Simulation summary

r2SCAN+rVV10 run on dicobalt hexacarbonyl tert-butylacetylene adsorbed on Ir(111), with a quarter layer of O in fcc hollows (2×2), coverage 0.98 per nm², reacted: split into Co2C10H10O4 (on Ir), CO (on Ir and O) and CO2 (with O from the surface, unbound), 3 Co-C bonds opened and 1 Co-C bond formed (remark: not checked against measurements; other products may be lower) finished: reactive adsorption energy from the gas (negative if exothermic) = -5.17 eV
GGA-PBEsol run on Pd (Fm-3m), solute In on the (111) surface, unreconstructed, with the B step (close-packed, with a triangular microfacet), on the vicinal (332) surface with terraces 12.7 Å wide, one In per 8.2 Å of step, with In in place of a top-layer Pd atom in the terrace's middle finished: vertical distance above the unrelaxed terrace plane = 0.17 Å, d_min(In-Pd) = 2.73 Å
transition-state theory on HSE06-D3(BJ)//r2SCAN+rVV10 run on (101) surface of α-cristobalite SiO2 with a single-silanol density of 4.9 nm⁻², etch step (*O)3Si(OCH3) + HF(g) + H2O(g) → (*O)3SiF + CH3OH(g) + H2O(g) (HF replacing OCH3, with H2O as the proton's relay), computational cell spanning 1.63 nm² in the surface plane (remark: r2SCAN+rVV10 missed its lab check on barriers) finished: log10 of the rate constant in s⁻¹ for reaction from the adsorbed state at 25 °C = -11.8, log10 of the rate constant in s⁻¹ for reaction from the adsorbed state at 250 °C = -2.2, log10 of the rate constant in s⁻¹ for reaction from the adsorbed state at 600 °C = 2.9
rev-vdW-DF2 run on the reaction Al(C2H5)3Br* + TaBr4* → Al(C2H5)2Br* + Ta(C2H5)Br4* on Al-terminated Al3Ta(110) (remark: this method missed its lab check; the barrier may be too low, as DFT didn't follow the whole path) finished: reaction barrier referenced to the separately adsorbed reactants = 1.88 eV
LAK ΔSCF on r2SCAN geometries run on amorphous InGaZnO_x (In/Ga/Zn molar ratio 1/1/2), O atom (neighbours Ga at 1.82 Å (which has 4 O), Zn at 1.92 Å (4 O), Zn at 1.95 Å (3 O); 3.47 Å from the defect) at an O vacancy (charge 0; the missing O was bonded to 2 In and 2 Zn; nearest metals Zn at 1.7 Å, In at 2.2 Å, In at 2.6 Å, Zn at 3.0 Å and Ga at 3.1 Å) (remark: not checked against measurements; a learned potential made the glass) finished: O 1s core-level binding energy shift relative to the O average in the defect-free film = -0.62 eV
rev-vdW-DF2 run on the reaction CHNH2* → CHNH* + H* on Co/Si-terminated CoSi(100) (remark: not checked against measurements) finished: ΔE of reaction with adsorbates at infinite separation = 0.25 eV
r2SCAN-D4//ωB97X-D3(BJ) run on the gas-phase dissociative ionization e⁻ + GeHMeCl2 → GeMeCl2⁺ + H + 2 e⁻ (remark: not checked against measurements) finished: reaction threshold energy from thermochemistry at 0 K = 11.01 eV
LC-ωPBE-D3(BJ)/SMD//B3LYP-D4 run on aqueous reaction C6H15FSi4 (SMILES F[Si]12C[SiH]3C[SiH](C[SiH](C3)C1)C2) + H2O → C6H17FOSi4 (SMILES C[SiH]1C[SiH]2C[SiH](C1)C[Si](O)(F)C2), in pure water, 1 M undissociated molecules, continuum solvation only (remark: checked against only a few measurements) finished: ΔG_rxn at 25 °C = -49.6 kJ mol⁻¹
LAK + Landauer transport run on the bcc Mo(110) / bcc W(110) junction, the lowest in energy of 3 small samples, listed from the bottom up, strained by up to 0.3%, close-packed rows parallel, with about 25% of the atoms exchanged at random between the two interfacial planes (remark: the same calculation in r2SCAN missed its lab check on sharp joins of pure metals; the mixing is imposed, and needn't be stable) finished: specific resistance = 0.394 fΩ m², average electron reflection coefficient, incident from the bottom Mo = 42.0 %, ⟨R⟩ for electrons impinging from the top W lead = 8.67 %, specific Landauer conductance (per unit area) = 0.6426 ×10¹⁵ S/m²
HSE06 (partly with r2SCAN force constants) + T-matrix and Boltzmann transport run on β-Si3N4, Si-site Ga (Ga_Si), charge state -1, free-carrier scattering neglected, directionally averaged (remark: the same calculation in r2SCAN missed its lab check on dopants that give free carriers; the defect's scattering is probably a little low; this method makes the pure crystal's conductivity far too high; a defect's relative effect may be much too large) finished: defect concentration for a 10% reduction in lattice thermal conductivity at room temperature = 5e+18 cm⁻³, defect concentration for a 50% reduction in lattice thermal conductivity at room temperature = 7.8e+19 cm⁻³
r2SCAN with semicore states run on amorphous InGaZnO4, O atom (bonded to 1 In and 3 Zn at 1.97 to 2.09 Å), defect-free, quenched sample 1 (remark: such values missed their lab check; a learned potential made the glass; the sign means little, as η is near 1) finished: ¹⁷O NMR quadrupolar coupling parameter C_Q = -2.14 MHz
r2SCAN+rVV10 with HSE06 band edges run on zinc-blende InP (F-43m), Co on In's site, in the growth that favours it most, with chemical potentials relative to the elements of -0.38 eV for Co and 0 eV for In (remark: not checked against measurements) finished: formation energy in the +2 charge state with the Fermi level at the valence band maximum = 2.23 eV, formation energy in the 0 charge state with the Fermi level at the valence band maximum = 2.26 eV, formation energy in the -1 charge state with the Fermi level at the valence band maximum = 2.45 eV, formation energy in the -2 charge state with the Fermi level at the valence band maximum = 4.28 eV, ΔHf (EF = E_VBM + Eg/2) = 1.74 eV
r2SCAN+rVV10 run on Si(001)-(2×1) surface terminated with hydrogen except at the reaction site, band of the rock of SiH3 bonded to Ge (2 modes per cell) at the reacting site after the step SiH3CH3(g) → SiH3* + CH3* (at neighbouring atoms of two dimers in one row (bare Ge and bare Ge)), cell covering 2.4 square nanometres (remark: the product may have lower forms) finished: ω_harm (intensity-weighted mean) = 511 1/cm, harmonic band position after H → D exchange = 381 1/cm
HSE run on bixbyite In2O3 (Ia-3, cubic), pair made of an interstitial F atom and In-site Ge (F_i–Ge_In), charge +1, spin 1/2, on the In site with 6 O at a mean 2.18 Å, about C1 symmetry, nucleus: Ge with 6 O at 1.86 to 2.00 Å, part of the defect, 1.89 Å from the atom with the most spin (remark: a lower, rearranged state exists) finished: CQ(⁷³Ge) = 17.9 MHz, nuclear quadrupole coupling asymmetry η = 0.64, net spin within the atom's Voronoi cell = -0.011 electrons, spin-up minus spin-down s occupation in the atom's PAW sphere = -0.005 electrons, integrated p spin density inside the atomic PAW sphere = -0.010 electrons, d contribution to the site's PAW-sphere spin magnetisation = -0.001 electrons
r2SCAN+rVV10 run on unsupported (111) nanosheet comprising 5 cationic layers of orthorhombic Pbcn-HfO2, orientation given for a 4.9 × 5.7 × 5.2 Å bulk cell, uncapped film at its equilibrium in-plane lattice constants, areas referred to the as-cut film (remark: not checked against measurements; the film left that phase as it relaxed, and what it became depends on the search) finished: avg. cation Bader charge, cation layer no. 1 from surface, avg. of both faces = 2.62 e, avg. cation Bader charge, cation layer no. 2 from surface, avg. of both faces = 2.65 e, avg. cation Bader charge, cation layer no. 3 from surface, avg. of both faces = 2.65 e
RPBE//rev-vdW-DF2 run on the reaction SiH2Cl* → SiHCl* + H* on Si-terminated tetragonal WSi2(112) finished: barrier height from the adsorbed reactant to the transition state = 0.59 eV